DFT results

gas-phase dissociation Si(CH2Ph)Cl3⁺ → Si(CH2Ph)Cl2 + Cl⁺ | ωB97M-V//ωB97X-D3(BJ) (remark: not checked against measurements) | energy change on dissociation at 0 K: 9.24 eV